DFT results

When Sn on Ti sites of the (113) twin boundary in the C54 polymorph of TiSi₂ (areal solute density 1.4 atoms/nm², lattice parameters ordered a < b < c) is calculated with r2SCAN (remark: not checked against measurements), the E_seg at the most stable site vs. the same site type in bulk TiSi₂ (negative if bound) is -2.07 eV.